Calculated properties

| formula | symmetry | case | functional | volume [Å³/atom] |
|---|---|---|---|---|
| Ti6NbMoC4 | R3m | - | DFT-PBEsol | 12.8 |
| Zn3Mg2STe4 | R3m | - | DFT-PBEsol | 28.0 |
| cubic NbCaO3 | - | - | DFT-PBEsol | 12.6 |
| Cu3K2CsAs2 | No. 166 | at 4 GPa | hybrid DFT (HSE06) | 23.7 |
| V3W2Al | P4/mmm | - | HISS | 14.1 |
| ZnHg5MgTe7 | No. 160 | - | MACE-MPA-0 (machine-learned potential) | 35.6 |
| ZnTl2Se4 | P-42m | - | PET-OMAD-S (machine-learned potential) | 27.6 |
| HgSiTe | Pmn21 | - | hybrid DFT (HSE06) | 29.6 |